Crystal & Space group & Case & Method & Remark & Surface energy [J/m²] \\
\hline
C40 NbSi2 & P6422 & (11-20) surface, 4.0 Å film & DFT (LDA) & doubtful: it includes the strain energy of another functional's geometry & 2.43 \\
NiBi₃(010) slab & Pnma & 10.2 Å film & MACE-MPA-0 (machine-learned potential) & - & 0.44 \\